First-principles data

HSE06 ΔSCF on r2SCAN+rVV10 geometries predicts that a surface Al atom (bonded to 3 O, and to O of the adsorbate; 0.3 Å above the adsorbate-free surface's top heavy atom) beside intact adsorbed acetic acid on clean α-Al2O3(0001) (adsorbate coverage of 0.73 per nm²) (remark: at best metastable, as a reacted form is lower) has an Al 2p3/2 chemical shift referenced to the substrate's own Al 2p3/2 line of -0.09 eV.
r2SCAN ΔSCF on r2SCAN+rVV10 geometries gives a surface Al atom (bonded to 6 Ru and 4 Al, and to Ru of the adsorbate; level with the adsorbate-free surface's top heavy atom; one of 2 alike) beside reacted (benzene)(1,3-cyclohexadiene)ruthenium (split into C12H13Ru (on Al and Ru) and H (on Ru)) on bare (110) face of RuAl (adsorbate coverage of 1.00 per nm²) (remark: its lab check passed, but had no case like this; other products may be lower) an Al 2p3/2 chemical shift referenced to the substrate's own Al 2p3/2 line of 0.29 eV, an initial-state part of BE(Al 2p3/2) − BE(substrate Al 2p3/2) of 0.38 eV and a ΔBE_final(Al 2p3/2) vs. substrate peak of -0.09 eV.
PBEsol ΔSCF on r2SCAN+rVV10 geometries gives a surface Al atom (bonded to 6 Ni and 3 Al, and to F of the adsorbate; 0.1 Å above the adsorbate-free surface's top heavy atom) beside reacted CF2 (split into CF (on Al and Ni) and F (on Al)) on bare (110) face of NiAl (adsorbate coverage of 1.08 per nm²) (remark: its lab check passed, but had no case like this; other products may be lower) an Al 2p3/2 chemical shift referenced to the substrate's own Al 2p3/2 line of 0.46 eV.